| Compound | Symmetry | System | Method | Result |
|---|---|---|---|---|
| Al₂Ga₂AsSb₃ | C2 | neutral native Ga interstitial (Gaᵢ), 32-site supercell | r2SCAN meta-GGA | maximum displacement of a host atom from its unrelaxed position 0.190 angstrom |
| InAuSb(11-20) slab | P3m1 | 6.1 Å slab | PET-OMAD-S (machine-learned potential) | surface energy γ 0.56 J/m^2 |
| Zr₂S(11-20) slab | P-3m1 | 3.5 Å slab | r2SCAN meta-GGA | electronic density of states near the Fermi level (within about 0.2 eV) 1.550 states/eV per atom |
| SnAg₄La₅ | P4/mmm | - | PET-OMat-S (machine-learned potential) | formation energy from the elements -0.37 eV atom⁻¹ |
| Pt₂IrNb₃ | P4/mmm | - | DFT (PBEsol) | minimum optical phonon frequency ω_min at the Γ point (imaginary modes negative) 75.26 1/cm |
| Pt₅Mo₃ | Cmmm | - | v2-sregTM | electronic density of states near the Fermi level (within about 0.4 eV) 1.048 states/eV per atom |
| Zn₆S₂Te₃Se | P1 | - | r2SCAN meta-GGA | effective mass of electrons 0.14 m0 |
| La6YS8 | I4/mmm | neutral S vacancy (6-fold site), 30-atom cell | AM05 | electronic density of states near the Fermi level (within about 0.4 eV) 0.457 states/eV per atom |